{"formula": "GeO4Zr", "sg": "#65", "case": "+2% uniaxial strain along [010]", "xc": "WC", "energy difference ΔE with respect to the unstrained lattice [meV/atom]": 6.038, "axial stress under uniaxial loading (tensile positive) [GPa]": 8.460}
{"formula": "CoNi4Si10", "sg": "#139", "case": "+0.5% biaxial strain in the (001) plane", "xc": "MACE-MPA-0 (machine-learned potential)", "energy difference ΔE with respect to the unstrained lattice [meV/atom]": 0.387, "half-trace of the in-plane stress tensor (compression negative) [GPa]": 0.926}